| Crystal | System | Method | Remark | Result |
|---|---|---|---|---|
| H₂O on clean tetragonal SrTiO₃(001) with an outermost SrO layer | adsorbed without dissociation, 0.83/nm² | rev-vdW-DF2//r2SCAN+rVV10 | the real surface's reconstruction is left out; at best metastable, as a reacted form is lower in r2SCAN+rVV10 | adsorption energy (negative if bound) -1.00 eV |
| AlCl₃ on the 2×1 Si(100) surface, each dimer half OH- and half H-terminated, with the OH ends all on one side of the row | adsorbed without dissociation, 0.85/nm² | RPA@PBEsol//r2SCAN+rVV10 | not checked against measurements; counts from the monomer, though the vapour can be largely dimers | adsorption energy (negative if bound) -1.81 eV |
| MnCp2 adsorbed on α-cristobalite SiO2(101) with 4.9 single silanols per nm² | adsorbed without dissociation, 0.61/nm² | rev-vdW-DF2//r2SCAN+rVV10 | the same calculation in r2SCAN+rVV10 missed its lab check | adsorption energy (negative if bound) -0.71 eV |
| SiMe3(OMe) adsorbed on bare Cu(111) | adsorbed without dissociation, 1.14/nm² | RPA@PBEsol//r2SCAN+rVV10 | not checked against measurements | adsorption energy (negative if bound) -0.29 eV |
| C2H6 adsorbed on Si-terminated ZrSi2(021) (axes c < a < b) | - | r2SCAN+rVV10//rev-vdW-DF2 | the same calculation in rev-vdW-DF2 missed its lab check | adsorption energy (negative if bound) -0.21 eV; formation energy (against CH4(g) and H2(g)) 0.59 eV |
| MoOCl₃ adsorbed on the Si-terminated (112) surface of tetragonal MoSi₂ | - | r2SCAN+rVV10//rev-vdW-DF2 | the same calculation in rev-vdW-DF2 missed its lab check; some starts fell apart, so it may be short-lived | adsorption energy (negative if bound) -3.37 eV; formation energy (against Mo(s), HCl(g), H2O(g) and H2(g)) -3.84 eV |
| adsorbed CH₃CCH on Al/Rh-terminated RhAl(110) | - | RPBE//rev-vdW-DF2 | the same calculation in rev-vdW-DF2 missed its lab check | adsorption energy (negative if bound) -1.45 eV; formation energy (against CH4(g) and H2(g)) 3.52 eV |
| HfCl₄ on the unpassivated (111) face of bixbyite-phase In₂O₃ | adsorbed without dissociation, 0.56/nm² | HSE06-D3//r2SCAN+rVV10 | not checked against measurements; partly dissociated, with a bond stretched by over 18%; at best metastable, as a reacted form is lower in r2SCAN+rVV10 | adsorption energy (negative if bound) -3.06 eV |
| AlHF₂ adsorbed on the Rh(111) surface | - | r2SCAN+rVV10//rev-vdW-DF2 | the same calculation in rev-vdW-DF2 missed its lab check; a bond is so stretched that an adsorbate may be little more than its pieces; the slab's lower magnetic state isn't used | adsorption energy (negative if bound) -2.82 eV; formation energy (against Al(s), HF(g) and H2(g)) -4.99 eV |
| SiH₄ adsorbed at the a-Si₃N₄ surface with 4.3 nm⁻² NH₂ and 4.3 nm⁻² NH | adsorbed without dissociation, 0.86/nm² | RPBE-D3//r2SCAN+rVV10 | not checked against measurements; one small patch, and a learned potential made the glass; the surface is metastable, as it has a lower form | adsorption energy (negative if bound) -0.39 eV |
| MoO2Cl2 adsorbed on hydroxylated β-Ga2O3(010), with 5.8 terminal OH and 5.8 bridging OH per nm² | coverage 0.73 per nm², intact | ωB97M-V//r2SCAN+rVV10 | not checked against measurements | adsorption energy (negative if bound) -1.71 eV |
| H₂ adsorbate on the Mo(110) slab with a pre-existing adlayer of 2.3 Cp rings/nm² | A = 1.75 nm² | rev-vdW-DF2 | this method missed its lab check on clean surfaces; an adsorbed state may be short-lived | adsorption energy (negative if bound) -0.45 eV |